Simulation summary

According to G0W0 from r2SCAN + r2SCAN relaxation energies, N in an interstitial position (N_{i}) in hafnium zirconate in Cmmm (remark: a lower state may be missing; the host's gap may be too narrow; not converged with the cell's size; not checked against measurements) has a (+2/+3) triple donor level above the valence band of 1.33 eV. According to ωB97M-V//ωB97X-D3(BJ), the gas-phase abstraction Ni(acac)2 + OH → Ni(CH3C(O)CHC(CH2)O)(acac) + H2O (acac: acetylacetonate) has an Eckart transmission coefficient for the highest-energy transition state at 100 °C of 1, an Eckart transmission coefficient for the highest-energy transition state at 200 °C of 1, an Eckart transmission coefficient for the highest-energy transition state at 300 °C of 1 and an Eckart transmission coefficient for the highest-energy transition state at 400 °C of 1. At the r2SCAN-D4/SMD//B3LYP-D4 level, Si–O bond scission in Si(OH)2F-OSiH3, a molecular model of SiO2, via acidic hydrolysis with H3O⁺ in water (6 further explicit waters, etchant at 1 mol/L, associative path) (remark: this method missed its lab check; probably too high, as the hydronium must stay beside the bond) shows a relative free energy of the product complex (PC) at 25 °C, with the sum of the isolated reactants set to zero of 28.1 kJ/mol. According to RPBE, Mg at the Σ5 symmetric tilt grain boundary on the (310) plane with [001] tilt axis in fcc Al (one solute atom per 1.01 nm²) (remark: only its sign in r2SCAN was checked against measurements) has a ΔW_sep per solute atom (Rice-Wang), solute at the most stable site of either fracture surface, negative for embrittlement of 0.18 eV. According to HSE06 ΔSCF on r2SCAN+rVV10 geometries, an N atom (bonded to 2 C, and to Al of the surface) of intact adsorbed pyridine on amorphous Al2O3 with 7.2 F per nm² (coverage 0.90 per nm²) (remark: not checked against measurements; one small patch, and a learned potential made the glass; the surface is metastable, as it has a lower form) has a core-level N 1s binding-energy shift (relative to N bonded to 2 C in gaseous pyridine) of 2.20 eV. At the r2SCAN+rVV10 level, CF3COOH adsorbed on clean Mo(110) (1.12 nm² cell) shows an adsorption energy for molecular (undissociated) adsorption, negative if favorable of -2.39 eV. At the RPBE level, an isolated Cu adatom on Cu(111) with in-surface Co at a concentration of 1/4 ML (remark: the same calculation in r2SCAN+rVV10 missed its lab check on metal adatoms; the added element's arrangement is assumed) shows an adatom adsorption energy, E_ads = E(slab+atom) − E(slab) − E(atom) of -2.462 eV. At the ωB97M-V//ωB97X-D3(BJ) level, the gas-phase dissociative electron attachment e⁻ + GaO(OH) → Ga(OH) + O⁻ (remark: not checked against measurements) shows a thermodynamic energy threshold E_thr at 0 K of 1.56 eV. At the rev-vdW-DF2 on r2SCAN+rVV10 geometries level, the reaction Al-O + H2O → Al-OH + H-O of one molecule with one Al-O bond in Zr2Al2O7 in non-crystalline form (lowest found in a search over such bonds) (remark: the same calculation in r2SCAN+rVV10 missed its lab check on reaction energies; a learned potential made the glass; the search is unsure in glasses with a metal; the attacked bond doesn't fully break) shows an energy of reaction from the separated gas molecule and glass, negative when energetically favored of -0.53 eV. At the ωB97X-D3(BJ) level, gaseous SiHBr3 (name: tribromosilane) shows a R_Si–H of 1.467 angstrom, a distance from central Si to ligand Br of 2.189 angstrom, a θ(Br–Si–Br) of 110 degrees and a Br–Si–H angle of 109 degrees. At the r²SCAN level, an O atom (bonded to 1 In and 2 Zn; 2.96 Å from the defect) at an O vacancy holding one H (charge +1; as H on metal; the missing O was bonded to 2 Ga and 1 Zn; nearest metals Ga at 1.7 Å, Ga at 1.9 Å, Zn at 2.3 Å, Ga at 3.6 Å and In at 3.8 Å) in InGaZnO4 in a low-density amorphous state at 4.75 g/cm³ (remark: not checked against measurements; a learned potential made the glass; without the cell's charged background, about 0.2 eV higher per unit of positive charge; with the core hole its sign may differ) shows an initial-state ΔBE(O 1s) vs. the O mean in the defect-free film of -0.19 eV and an initial-state O 1s core-level binding energy shift relative to the same atom in the defect-free structure of 0.09 eV. At the r2SCAN+rVV10 level, one Nb atom on free-standing graphene with a Stone-Wales defect (where it lands) shows a Bader effective charge of Nb, positive for electron loss of 1.60 e, a Hirshfeld magnetic moment of Nb of 0.43 μ_B, a spin moment of the whole cell (N↑ − N↓) of 1 μ_B and a nearest-neighbor Nb–C distance of 2.01 angstrom. According to r2SCAN+SOC + Boltzmann transport with a constant mean free path, La7Ni3 in P63mc (r2SCAN structure) (remark: not checked against measurements) has a relative resistivity change in a transverse magnetic field (orbital effect, averaged over three axes, B times mean free path of 100 T nm) of 5.8 %, a relative resistivity change in a transverse magnetic field (orbital effect, averaged over three axes, B times mean free path of 1000 T nm) of 120 %, an orbital Δρ/ρ (B ∥ I, three-axis average, Bℓ = 100 T nm) of 2.7 % and an orbital Δρ/ρ (B ∥ I, three-axis average, Bℓ = 1000 T nm) of 36 %. At the PBEsol + harmonic transition-state theory on rescaled r2SCAN geometries and vibrations level, B migration by the interstitial mechanism in Rh in Fm-3m (remark: the same calculation in r2SCAN missed its lab check on diffusivities) shows a log10 of the diffusion coefficient in m²/s at 100 °C of -38.1, a log10 of the diffusion coefficient in m²/s at 400 °C of -24.1, a log10 of the diffusion coefficient in m²/s at 800 °C of -17.5, an effective activation energy of diffusivity, −k_B d(ln D)/d(1/T), at 400 °C of 2.34 eV and a log10 of the diffusion pre-exponential factor D_0 (m²/s) at 400 °C of -6.6. According to harmonic transition-state theory on RPBE//rev-vdW-DF2, the breakup of surface-bound Al(N(CH3)2)I into AlI and N(CH3)2 adsorbates on aluminum-terminated gamma-TiAl(110) has a log10 of the forward rate constant in s⁻¹ at 200 °C of 4.3, a log10 of the forward rate constant in s⁻¹ at 300 °C of 5.9, a log10 of the forward rate constant in s⁻¹ at 400 °C of 7.0 and a base-10 logarithm of the per-site reverse rate constant in s⁻¹ at 300 °C and unit coverages of 9.2. At the HSE06 level, amorphous indium gallium oxide (1:5 In:Ga) with one O replaced by F (at an O site originally bonded to Ga at 1.85 Å, Ga at 1.85 Å, Ga at 1.89 Å, Fermi level at the conduction band minimum, against ½F2 and ½O2) (remark: a learned potential made the glass; not checked against measurements; one site in one model; the ion has left its site, so it's more like an interstitial near a neutral vacancy) shows an energy required to form the defect in charge state -1 of 0.80 eV.